formula  case  theory  remark  result
molecule of O2 occupying an interstice of the amorphous InGaZnO4 network  at a void-edge site hosting molecular O2 (S = 1) at q = 0, one O coordinated to Zn at 2.25 Å and the other to no metal  HISS  a learned potential made the glass; not checked against measurements, and a related check on crystals missed; one site in one model  effective correlation energy U 0.41 eV
interstitial H near the SiO2/Si0.75Ge0.25(001) interface, with Si0.75Ge0.25 strained to match Si  z = 2.0 Å into a-SiO2 (z = 0 at interface 2), nearest bonded atoms 1 O at q = +1 and 1 H at q = -1  DFT (r2SCAN)  one site in one model; the defect moves or rebonds away from this site; its depth differs with its charge; the same calculation in HSE06 missed its lab check  effective U for charge state 0 0.05 eV
nitrogen incorporated in place of oxygen in an amorphous In-Ga-O network (In-to-Ga ratio of 2 to 1)  oxygen site, original nearest neighbors: Ga 1.85 Å, In 2.07 Å, In 2.11 Å  hybrid DFT (HSE06)  a learned potential made the glass; not checked against measurements, and a related check on crystals missed; a single hole may be bound too weakly; one site in one model; may include the glass's own relaxation  effective correlation energy U 0.65 eV
nitrogen incorporated in place of oxygen in an amorphous In-Zn-O network (In-to-Zn ratio of 1 to 1)  oxygen site, original nearest neighbors: Zn 1.95 Å, In 2.05 Å, In 2.11 Å  hybrid DFT (HSE06)  a learned potential made the glass; not checked against measurements, and a related check on crystals missed; a single hole may be bound too weakly; one site in one model  effective correlation energy U -0.58 eV
V_O near the interface of orthorhombic Hf0.5Zr0.5O2 with its (100) face on amorphous SiO2  0.7 Å from interface 1 on the o-Hf0.5Zr0.5O2 side, site with 1 Hf and 1 Zr neighbours  TASK  one site in one model; the same calculation in HSE06 missed its lab check  effective U for charge state +1 0.57 eV
interstitial O in amorphous In-Zn oxide (In:Zn = 1:3)  at a site where it rests at charge 0 as a peroxide ion, with O bonded to Zn at 1.95 Å, In at 2.21 Å, and O bonded to Zn at 1.95 Å, Zn at 2.06 Å  DD-PBE0  a learned potential made the glass; not checked against measurements, and a related check on crystals missed; a single hole may be bound too weakly; one site in one model; includes a lasting rearrangement of the glass  effective correlation energy U -1.64 eV
single N-for-O substitution in an amorphous oxide with cation composition In:Ga:Zn = 4:1:1  O site, d(O–In) = 2.05, 2.18, 2.26, 2.46 Å in the pristine structure  HISS  a learned potential made the glass; not checked against measurements, and a related check on crystals missed; a single hole may be bound too weakly; one site in one model  effective correlation energy U 0.78 eV
oxygen interstitial (O_i) in amorphous Ga2O3  site optimized at q = 0 to a peroxide unit, with Ga neighbors 1.93 and 2.05 Å from one O and 1.85 and 2.02 Å from the other  HISS  a learned potential made the glass; not checked against measurements, and a related check on crystals missed; a single hole may be bound too weakly; one site in one model  effective correlation energy U -0.85 eV
an O vacancy near the interface of Al2O3 on Si(001)  6.7 Å into the amorphous Al2O3 from interface 1, the upper (001) face of Si against Al2O3, at a site bonded to 3 Al  HISS  one site in one model; includes a wider rearrangement of the stack; not converged with the cell's size; a lower structure may be missing; the same calculation in HSE06 missed its lab check  effective U for charge state +1 -0.01 eV
V_N near the Si4O5N2/Si(001) interface  0.6 Å into the Si from interface 1, Si coordination 3  TASK  one site in one model; the carrier is trapped on other atoms nearby; the same calculation in HSE06 missed its lab check  effective U for charge state 0 0.38 eV
single N-for-O substitution in an amorphous oxide with cation composition In:Ga:Zn = 1:2:1  at the oxygen site bound to gallium at 1.84 and 1.87 Å and to zinc at 2.33 Å before defect formation  HISS  a learned potential made the glass; not checked against measurements, and a related check on crystals missed; a single hole may be bound too weakly; one site in one model  effective correlation energy U 0.87 eV
an As dangling bond (backed by one As, one Ga and one In) near the interface of Al2O3 on As-terminated In0.5Ga0.5As(001)  0.9 Å into the In0.5Ga0.5As from interface 1, the upper As-terminated (001) face of In0.5Ga0.5As against Al2O3  hybrid DFT (HSE06)  one site in one model; the carrier is trapped on other atoms nearby; this method failed its lab check on Si and SiC  effective U for charge state 0 0.48 eV
regular carbon-carbon bond close to the polar-face 4H-SiC/SiO2 interface in model 4  1.1 Å into the 4H-SiC from interface 1, the Si face, (0001), of 4H-SiC against SiO2, at a site bonded to 1 C + 3 Si  hybrid DFT (HSE06)  one site in one model; the defect moves or rebonds away from this site; this method missed its lab check  effective U for charge state +1 -1.96 eV; effective U for charge state 0 5.24 eV
nitrogen incorporated in place of oxygen in an amorphous In-Ga-O network (In-to-Ga ratio of 3 to 1)  fourfold O site in the pristine host, with Ga at 1.93 Å and In at 2.14, 2.16 and 2.27 Å  hybrid DFT (HSE06)  a learned potential made the glass; not checked against measurements, and a related check on crystals missed; a single hole may be bound too weakly; one site in one model  effective correlation energy U -0.85 eV
H_i near the a-Al2O3/a-InGa3Zn2O8 interface  amorphous InGa3Zn2O8 layer, 3.0 Å away from interface 2, bonded to 1 oxygen when the charge is +1, and to 1 gallium and 1 indium when it is -1  HISS  one site in one model; not converged with the cell's size; its depth differs with its charge; the same calculation in HSE06 missed its lab check  effective U for charge state 0 -6.85 eV
interstitial H near the interfaces of HfO2 on an interfacial SiO2 layer on Si(110)  2.7 Å into the amorphous SiO2 from interface 4, the lower (110) face of Si against SiO2, bonded to 1 O at charge +1, bonded to 1 H at charge -1  DFT (r2SCAN)  one site in one model; the defect moves or rebonds away from this site; its depth differs with its charge; the same calculation in HSE06 missed its lab check  effective U for charge state 0 0.13 eV
O2 molecule at an interstitial site in amorphous InGaZnO with an In:Ga:Zn ratio of 1:3:6  at the edge of a void, settling at charge 0 as a triplet O2 molecule attached by a 2.32 Å O–Zn bond, the remaining O having zero metal coordination  HISS  a learned potential made the glass; not checked against measurements, and a related check on crystals missed; one site in one model; includes a lasting rearrangement of the glass  effective correlation energy U 0.59 eV
V_O defect in the interface region of Al2O3 on Al0.25Ga0.75N(0001)  1.1 Å deep in a-Al2O3 on N-face Al0.25Ga0.75N (000-1), interface 2, 3 Al neighbours  DFT (r2SCAN)  one site in one model; a nearby site is lower; a lower state of another sort isn't counted; the defect moves or rebonds away from this site; a lower structure may be missing; the same calculation in HSE06 missed its lab check  effective U for charge state +1 -0.24 eV
singly coordinated O bonded to one Si near the a-SiO2/monolayer MoS2 interface  at a depth of 0.5 Å in amorphous SiO2 from interface 1  TASK  one site in one model; includes a wider rearrangement of the stack; not converged with the cell's size; the same calculation in HSE06 missed its lab check  effective U for charge state 0 -0.26 eV
oxygen interstitial defect in a-Ga-Zn-O, Ga/Zn = 5/1  at a site where it rests at charge 0 as a peroxide ion, with O bonded to Zn at 2.05 Å, Ga at 2.11 Å, Ga at 2.34 Å, and O bonded to Ga at 1.83 Å  DFT (r2SCAN)  a learned potential made the glass; not checked against measurements, and a related check on crystals missed; a single hole may be bound too weakly; one site in one model  effective correlation energy U -0.11 eV
O at an interstitial site in amorphous In-Ga-Zn oxide (In:Ga:Zn = 5:1:6 at. ratio)  at a site where it rests at charge 0 as a peroxide ion, with O bonded to Zn at 2.00 Å, In at 2.18 Å, and O bonded to Zn at 2.05 Å, In at 2.20 Å, In at 2.34 Å  hybrid DFT (HSE06)  a learned potential made the glass; not checked against measurements, and a related check on crystals missed; a single hole may be bound too weakly; one site in one model; includes a lasting rearrangement of the glass  effective correlation energy U -0.70 eV
O2 molecule at an interstitial site in amorphous InGaZnO with an In:Ga:Zn ratio of 3:2:1  at a void-edge site hosting molecular O2 (S = 1) at q = 0, neither O coordinated to a metal  HISS  a learned potential made the glass; not checked against measurements, and a related check on crystals missed; one site in one model  effective correlation energy U 0.05 eV
O at an interstitial site in amorphous In-Ga-Zn oxide (In:Ga:Zn = 1:3:2 at. ratio)  site forming a peroxide in charge state 0, one O bonded to Ga (1.92 Å) and Zn (2.12 Å), the other to Ga (1.89 Å) and Zn (2.00 Å)  DD-PBE0  a learned potential made the glass; not checked against measurements, and a related check on crystals missed; a single hole may be bound too weakly; one site in one model  effective correlation energy U -0.77 eV
N on O's site in amorphous Ga-Zn oxide (Ga:Zn = 1:2)  at an O site originally bonded to Ga at 1.82 Å, Zn at 1.92 Å, Zn at 1.99 Å  hybrid DFT (HSE06)  a learned potential made the glass; not checked against measurements, and a related check on crystals missed; a single hole may be bound too weakly; one site in one model  effective correlation energy U 1.05 eV